First-principles data

Task: estimate the r2SCAN+rVV10 result for the neutral Te vacancy in NaSr<sub>4</sub>GaAs<sub>2</sub>Te<sub>3</sub> (space group C2/c, No. 15).
Answer: change in net magnetic moment per vacancy 0.00 Bohr magnetons

Q: What does r2SCAN give for the neutral N vacancy in ErHfN<sub>2</sub> (space group I4<sub>1</sub>/amd, No. 141) (remark: 4f moments left out)?
A: The change in net magnetic moment per vacancy is 0.00 Bohr magnetons.

Q: What does r2SCAN give for the neutral Ga vacancy in MnGaN<sub>2</sub> (space group I-42d, No. 122)?
A: The change in net magnetic moment per vacancy is 0.05 Bohr magnetons.

Task: estimate the r2SCAN+rVV10 result for the neutral Te vacancy in KBaCaYTe<sub>4</sub> (space group P2/m, No. 10).
Answer: change in net magnetic moment per vacancy 0.96 Bohr magnetons

Task: estimate the r2SCAN result for the neutral Se vacancy in TlYSe<sub>2</sub> (space group R-3m, No. 166).
Answer: change in net magnetic moment per vacancy 0.00 Bohr magnetons

Task: estimate the r2SCAN result for the neutral O vacancy in Ga<sub>3</sub>VO<sub>7</sub> (space group R3m, No. 160).
Answer: change in net magnetic moment per vacancy 0.00 Bohr magnetons

Q: What does r2SCAN give for the neutral N vacancy in GaZr<sub>6</sub>N<sub>4</sub> (space group Cmcm, No. 63)?
A: The change in net magnetic moment per vacancy is 0.00 Bohr magnetons.

Q: What does r2SCAN give for the neutral O vacancy in cubic BaFeO<sub>3</sub>?
A: The change in net magnetic moment per vacancy is 1.99 Bohr magnetons.

Task: estimate the r2SCAN result for the neutral Fe vacancy in Fe<sub>4</sub>AlSi<sub>3</sub> (space group Im-3m, No. 229).
Answer: change in net magnetic moment per vacancy 0.00 Bohr magnetons

Q: What does r2SCAN+rVV10 give for the neutral Se vacancy in Cu<sub>2</sub>ZnSnTe<sub>3</sub>Se (space group Cm, No. 8)?
A: The change in net magnetic moment per vacancy is 0.00 Bohr magnetons.

Q: What does r2SCAN give for the neutral Sc vacancy in Sc<sub>9</sub>Co<sub>4</sub>Ga<sub>2</sub>Si (space group P4/mmm, No. 123)?
A: The change in net magnetic moment per vacancy is 2.56 Bohr magnetons.

Q: What does r2SCAN give for the neutral C vacancy in Zr<sub>4</sub>AlC<sub>2</sub> (space group Cmcm, No. 63)?
A: The change in net magnetic moment per vacancy is 0.00 Bohr magnetons.

Task: estimate the r2SCAN result for a neutral Se vacancy in BaPdSe2 (space group Cmcm).
Answer: change in net magnetic moment per vacancy 0.00 Bohr magnetons

Task: estimate the r2SCAN result for the neutral Al vacancy in Os<sub>2</sub>VAl (space group Fm-3m, No. 225).
Answer: change in net magnetic moment per vacancy 0.00 Bohr magnetons

Task: estimate the r2SCAN result for the neutral O vacancy in NaSr<sub>7</sub>Zn<sub>8</sub>O<sub>16</sub> (space group Cm, No. 8).
Answer: change in net magnetic moment per vacancy -1.21 Bohr magnetons

Q: What does r2SCAN give for the neutral Pd vacancy in D024 HfPd<sub>3</sub> (space group P6<sub>3</sub>/mmc, No. 194)?
A: The change in net magnetic moment per vacancy is 0.00 Bohr magnetons.

Task: estimate the PBEsol result for the neutral Ni vacancy in LiHf<sub>3</sub>NiPt<sub>2</sub>AlSn<sub>2</sub> (space group Imm2, No. 44).
Answer: change in net magnetic moment per vacancy 0.00 Bohr magnetons

Task: estimate the r2SCAN result for a neutral Ba vacancy in BaPtSb (space group P63/mmc).
Answer: change in net magnetic moment per vacancy 0.00 Bohr magnetons

Task: estimate the r2SCAN result for a neutral Sr vacancy in Sr8O7 (space group Fm-3m).
Answer: change in net magnetic moment per vacancy 0.00 Bohr magnetons

Task: estimate the r2SCAN+U result for a neutral Ni vacancy in LiBiNi30O32 (space group P4/mmm).
Answer: change in net magnetic moment per vacancy 4 Bohr magnetons

Q: What does r2SCAN give for the neutral In vacancy in AuInO<sub>2</sub> (space group C2/m, No. 12)?
A: The change in net magnetic moment per vacancy is 2.66 Bohr magnetons.

Q: What does r2SCAN give for a neutral O vacancy in V8O15 (space group P-1)?
A: The change in net magnetic moment per vacancy is 2 Bohr magnetons.

Task: estimate the r2SCAN result for the neutral Si vacancy in GeSi<sub>35</sub>C<sub>36</sub> (space group P3m1, No. 156).
Answer: change in net magnetic moment per vacancy 0.00 Bohr magnetons

Task: estimate the r2SCAN result for the neutral Co vacancy in CoNiPt<sub>2</sub> (space group P4/mmm, No. 123).
Answer: change in net magnetic moment per vacancy -1.76 Bohr magnetons